First-principles data

* Cl-exchanged hydroxylated monoclinic HfO2(-111) slab with 2.3 terminal and 2.3 bridging OH nm⁻² and 3.1 Cl nm⁻² in place of OH, recoil ejection of HfCl from the surface, outward-normal kick to the whole HfCl group incl. shared ligands, 6 Hf-O, 1 Hf-Cl and 1 Cl-Hf bonds to the surface, Hf 2.51 Å below the highest atom, 1.31 nm² cell, 0 K, one trajectory, 24.47 eV recoil, departing fragment = kicked atoms plus ligands that stayed on them, minus any that broke away: r²SCAN molecular dynamics force pulling the departing fragment back (at 95.8 fs) 4.91 eV/Å, force pulling the departing fragment back (at 115.3 fs) 3.77 eV/Å, force pulling the departing fragment back (at 137.8 fs) 1.20 eV/Å, force pulling the departing fragment back (at 161.8 fs) 1.40 eV/Å, force pulling the departing fragment back (at 187.3 fs) 0.17 eV/Å, force pulling the departing fragment back (at 214.3 fs) 2.64 eV/Å